Simulation summary

Formula; Space group; System; Method; Remark; Result
calcium platinum palladium boride (CaPt3PdB); #191; Au_Pd defect, substituted fraction x = 1/6; TM; -; near-Fermi-level density of states (DOS, window half-width ≈ 0.4 eV) 0.427 states/eV per atom
orthorhombic SrCuO2; -; Br_O defect (3-fold site), substituted fraction x = 1/16; MS1; -; near-Fermi-level density of states (DOS, window half-width ≈ 0.4 eV) 0.190 states/eV per atom
Hf3Se2Te4; #156; Va_Se^0 defect (site 1 of 2), simulation box of 36 atoms; v2-sregTM; doubtful; near-Fermi-level density of states (DOS, window half-width ≈ 0.4 eV) 0.307 states/eV per atom
intermetallic VFeIrRh; #119; -; DFT (r2SCAN); doubtful; "near-Fermi-level density of states (DOS, window half-width ≈ 0.4 eV) 0.753 states/eV per atom; maximum spin magnetic moment on a single atom 3.152 μ_B"
intermetallic RhPt5; #123; -; DFT (r2SCAN); -; near-Fermi-level density of states (DOS, window half-width ≈ 0.4 eV) 1.466 states/eV per atom
Zr4CuN2; P21/m; Hf substituting for Zr (16-fold site), 1 in 16; DFT (r2SCAN); -; near-Fermi-level density of states (DOS, window half-width ≈ 0.4 eV) 0.459 states/eV per atom
Sr2Pd5Au5; Pmmm; Ag substituting for Au (12-fold site), 1 in 10; DFT-PBEsol; -; near-Fermi-level density of states (DOS, window half-width ≈ 0.4 eV) 0.466 states/eV per atom
tungsten titanium oxide (WTi3O8); #5; -; DFT (r2SCAN); -; "near-Fermi-level density of states (DOS, window half-width ≈ 0.4 eV) 0.417 states/eV per atom; spin polarisation near the Fermi level 65.56 %; maximum spin magnetic moment on a single atom 0.362 μ_B"
tungsten molybdenum carbide (WMo3C4); #31; Va_C^0 defect (next to 4 Mo and 2 W), simulation box of 32 atoms; DFT (r2SCAN); -; near-Fermi-level density of states (DOS, window half-width ≈ 0.4 eV) 0.257 states/eV per atom
niobium vanadium nitride (Nb4VN5); #187; O_N defect (site 2 of 3), substituted fraction x = 1/20; r2SCAN-L; -; near-Fermi-level density of states (DOS, window half-width ≈ 0.4 eV) 0.113 states/eV per atom
magnesium lanthanum oxide (MgLa3O); #221; Va_Mg^0 defect, simulation box of 40 atoms; hybrid DFT (HSE06); -; near-Fermi-level density of states (DOS, window half-width ≈ 0.4 eV) 0.749 states/eV per atom
molybdenum manganese boride (MoMn2B4); #71; B_Mn^0 defect, simulation box of 35 atoms; hybrid DFT (HSE06); -; "near-Fermi-level density of states (DOS, window half-width ≈ 0.4 eV) 0.226 states/eV per atom; spin polarisation near the Fermi level 4.50 %; total spin moment per cell 24.39 μ_B; maximum spin magnetic moment on a single atom 3.081 μ_B"
TaNi2Al3; P4/mmm; neutral Al interstitial, 24-atom cell; DFT (r2SCAN); doubtful: a label or description may not fit the structure that was computed; near-Fermi-level density of states (DOS, window half-width ≈ 0.4 eV) 0.297 states/eV per atom
intermetallic Ti2RuZn; #123; Va_Zn^0 defect, simulation box of 32 atoms; DFT-PBEsol; -; near-Fermi-level density of states (DOS, window half-width ≈ 0.4 eV) 0.662 states/eV per atom
Zr3SiN; #63; -; hybrid DFT (HSE06); -; near-Fermi-level density of states (DOS, window half-width ≈ 0.4 eV) 0.361 states/eV per atom
Cr3Si-type V3Pt; -; Hf_V defect, substituted fraction x = 1/24; DFT-PBEsol; -; near-Fermi-level density of states (DOS, window half-width ≈ 0.4 eV) 1.198 states/eV per atom
intermetallic Mg2La3Ag; #12; Zr_La defect (next to 4 Ag, 6 La and 4 Mg), substituted fraction x = 1/12; HISS; -; near-Fermi-level density of states (DOS, window half-width ≈ 0.4 eV) 0.827 states/eV per atom
intermetallic Ca5Au2; #2; -; r2SCAN+SOC; -; near-Fermi-level density of states (DOS, window half-width ≈ 0.4 eV) 0.758 states/eV per atom
hcp magnesium; -; H_i^0 defect, simulation box of 36 atoms; DFT-PBEsol; -; near-Fermi-level density of states (DOS, window half-width ≈ 0.4 eV) 0.385 states/eV per atom
Sr2RhPtN; P4/mmm; -; hybrid DFT (HSE06); -; "near-Fermi-level density of states (DOS, window half-width ≈ 0.4 eV) 0.230 states/eV per atom; polycrystalline shear modulus in the Voigt-Reuss-Hill approximation 40.66 GPa; Young's modulus (Voigt–Reuss–Hill average) 104.1 GPa; c11 117.3 GPa; c12 33.29 GPa; c13 32.71 GPa"
intermetallic WMo3; #10; Va_W^0 defect, simulation box of 32 atoms; DFT (r2SCAN); -; near-Fermi-level density of states (DOS, window half-width ≈ 0.4 eV) 0.556 states/eV per atom
perovskite lanthanum titanium trioxide; #62; -; SG4; -; near-Fermi-level density of states (DOS, window half-width ≈ 0.4 eV) 0.479 states/eV per atom
hafnium telluride (Hf5Te4); #87; La_Hf defect (13-fold site), with 10% lanthanum; hybrid DFT (HSE06); -; near-Fermi-level density of states (DOS, window half-width ≈ 0.4 eV) 0.506 states/eV per atom
cobalt silicide (CoSi4); #152; Sn_Si defect (site 2 of 3), substituted fraction x = 1/24; hybrid DFT (HSE06); -; near-Fermi-level density of states (DOS, window half-width ≈ 0.4 eV) 0.167 states/eV per atom
intermetallic CoAl11; #164; -; MS0; -; "near-Fermi-level density of states (DOS, window half-width ≈ 0.4 eV) 0.428 states/eV per atom; spin polarisation near the Fermi level -11.15 %; maximum spin magnetic moment on a single atom 1.064 μ_B"
chromium tantalum niobium carbide (CrTa2NbC4); #160; -; AM05; -; "near-Fermi-level density of states (DOS, window half-width ≈ 0.4 eV) 0.445 states/eV per atom; spin polarisation near the Fermi level 19.07 %; maximum spin magnetic moment on a single atom 1.821 μ_B"
HfTiAg2; P4mm; Mo substituting for Hf, 1 in 8; DFT-PBEsol; -; near-Fermi-level density of states (DOS, window half-width ≈ 0.4 eV) 0.618 states/eV per atom
intermetallic Zr6NbRh5; #71; -; DFT (r2SCAN); -; near-Fermi-level density of states (DOS, window half-width ≈ 0.4 eV) 0.725 states/eV per atom
lanthanum gold germanide (La2AuGe); #11; -; BEEF-vdW; -; near-Fermi-level density of states (DOS, window half-width ≈ 0.4 eV) 1.014 states/eV per atom
intermetallic MnFeCoPd; #99; Fe_Mn^0 defect, simulation box of 32 atoms; DFT (r2SCAN); -; "near-Fermi-level density of states (DOS, window half-width ≈ 0.4 eV) 0.656 states/eV per atom; spin polarisation near the Fermi level -50.66 %; total spin moment per cell 66.98 μ_B; maximum spin magnetic moment on a single atom 3.565 μ_B"
Y5IrZn4; P4/mmm; neutral Ir-on-Zn antisite (14-fold site), 40-atom cell; r2SCAN+SOC; -; near-Fermi-level density of states (DOS, window half-width ≈ 0.4 eV) 0.641 states/eV per atom
HfPt3Se5Te3; P3m1; -; EV93; -; near-Fermi-level density of states (DOS, window half-width ≈ 0.4 eV) 0.289 states/eV per atom